DFT results

TiCu2Al [Fm-3m] (+1.6% biaxial strain in the (001) plane) was studied in PBEsol, where its DOS within ~0.2 eV of EF equals 0.429 states/eV per atom, its mean Fermi velocity ⟨vF⟩ equals 4.858 10⁵ m/s, its strain energy equals 2.540 meV per atom and its mean in-plane stress σ∥ (positive = tensile) equals 2.233 GPa.
Within r2SCAN+SOC, AgCu2SbTe4 [I-42m] (at 4 GPa) is found to have a DOS within ~0.2 eV of EF of 0.131 states/eV per atom.
Within HSE06, PtPdAgSb [F4̄3m] is found to have a DOS within ~0.2 eV of EF of 0.354 states/eV per atom, a mean Fermi velocity ⟨vF⟩ of 8.474 10⁵ m/s, a G_VRH of 16.01 GPa, a polycrystalline Young's modulus (Hill) of 46.29 GPa, an elastic constant C11 of 147.2 GPa and an elastic constant C12 of 140.2 GPa.
MoZn₂Al [P4/mmm] (applied [100]–[001] shear of +4.5%) was studied in HISS, where its DOS within ~0.2 eV of EF equals 0.332 states/eV per atom, its mean Fermi velocity ⟨vF⟩ equals 5.997 10⁵ m/s, its strain energy equals 11.16 meV per atom and its shearing stress equals 5.581 GPa.
3R-NbSe2 [R3m] (-1.5% uniaxial strain along [11-20]) was studied in r2SCAN-L, where its DOS within ~0.2 eV of EF equals 0.956 states/eV per atom and its mean Fermi velocity ⟨vF⟩ equals 2.225 10⁵ m/s.
Within PBEsol, TaMo₂ [Cmcm] is found to have a DOS within ~0.2 eV of EF of 0.506 states/eV per atom, a G_VRH of 109.6 GPa, a polycrystalline Young's modulus (Hill) of 287.9 GPa, a direction-averaged ωp of 7.380 eV, a ρ × λ (directional average) of 7.503 10⁻¹⁶ Ω m² and a Hill-averaged Poisson ratio of 0.314.
Within AM05, GaPTe2 [R-3m] is found to have a DOS within ~0.2 eV of EF of 0.247 states/eV per atom and a mean Fermi velocity ⟨vF⟩ of 5.865 10⁵ m/s.
NiTe (nickel monotelluride) [R3m] was studied in HSEsol, where its DOS within ~0.2 eV of EF equals 0.335 states/eV per atom.
MoGeO₂ [R3̄m] (ε_[112̄0] = -3%, uniaxial) was studied in WC, where its DOS within ~0.2 eV of EF equals 0.341 states/eV per atom and its mean Fermi velocity ⟨vF⟩ equals 6.039 10⁵ m/s.
TaNbAsP [Pmm2] (-3% biaxial strain in the (001) plane, other dimensions held) was studied in r2SCAN-L, where its DOS within ~0.2 eV of EF equals 0.119 states/eV per atom, its strain energy equals 48.32 meV per atom and its mean in-plane stress σ∥ (positive = tensile) equals -16.11 GPa.
Within HISS, Bi₂Se₂Te [I4/mmm] is found to have a DOS within ~0.2 eV of EF of 0.236 states/eV per atom.
MnOsAl [P4/nmm] (-1% uniaxial strain along [100]) was studied in PBEsol, where its DOS within ~0.2 eV of EF equals 0.873 states/eV per atom, its strain energy equals 1.056 meV per atom and its uniaxial stress (tension positive) equals -2.778 GPa.
SrPdP [I41md] (-0.5% uniaxial strain along [100]) was studied in MS2, where its DOS within ~0.2 eV of EF equals 0.420 states/eV per atom, its strain energy equals 0.203 meV per atom and its uniaxial stress (tension positive) equals -0.456 GPa.
Within HSEsol, Li₃Ga [Fm3̄m] is found to have a DOS within ~0.2 eV of EF of 0.337 states/eV per atom and a mean Fermi velocity ⟨vF⟩ of 9.523 10⁵ m/s.
Within HSE06, Ta2V3Mo [R-3m] is found to have a DOS within ~0.2 eV of EF of 0.260 states/eV per atom.
TiIr [P4/mmm] was studied in GW (G0W0@PBE), where its DOS within ~0.2 eV of EF equals 0.762 states/eV per atom and its mean Fermi velocity ⟨vF⟩ equals 4.754 10⁵ m/s.
Ti₂CGe MAX phase was studied in WC, where its DOS within ~0.2 eV of EF equals 0.389 states/eV per atom.
SrMg₂In₂ [I4/mmm] was studied in r²SCAN, where its DOS within ~0.2 eV of EF equals 0.422 states/eV per atom.
Within rev-vdW-DF2, BaSrPdZn [R3m] is found to have a DOS within ~0.2 eV of EF of 0.734 states/eV per atom.
LaInAl [P6₃/mmc] was studied in optPBE-vdW (remark: doubtful), where its DOS within ~0.2 eV of EF equals 0.632 states/eV per atom.
Pd₂SiGe₂ [Cm] was studied in HSE06, where its DOS within ~0.2 eV of EF equals 0.309 states/eV per atom.
Within LDA (VWN), W2Co3Cu [R-3m] is found to have a DOS within ~0.2 eV of EF of 1.426 states/eV per atom and a largest local spin magnetic moment μ_spin of 0.000 Bohr magnetons.
Y₂GaSb₄ [P4̄m2] was studied in optB88-vdW, where its DOS within ~0.2 eV of EF equals 0.418 states/eV per atom.
Within r²SCAN, Ba2LiCu [P4/mmm] is found to have a DOS within ~0.2 eV of EF of 0.923 states/eV per atom, a direction-averaged ωp of 3.430 eV, an intraband plasma frequency ωp (E ∥ ab) of 3.561 eV, a free-carrier plasma energy in the c direction of 3.153 eV, a ρ × λ (directional average) of 18.15 10⁻¹⁶ Ω m² and an in-plane ρλ product of 16.38 10⁻¹⁶ Ω m².